{"compound": "Cd6Te5S", "space_group": "Cm", "method": "r2SCAN+rVV10", "computed minimum direct energy gap [eV]": 1.01}
{"compound": "LuKCs2H6", "space_group": "Fm-3m", "method": "DFT-HSE06", "computed minimum direct energy gap [eV]": 4.08, "computed E_gap with SO coupling [eV]": 4.02}
{"compound": "hexagonal DyO3H3", "method": "DFT-HSE06", "remark": "4f levels left out", "computed minimum direct energy gap [eV]": 5.54}
{"compound": "KCuNpS3", "space_group": "Cmcm", "method": "DFT-HSE06", "computed minimum direct energy gap [eV]": 2.00, "computed E_gap with SO coupling [eV]": 1.89}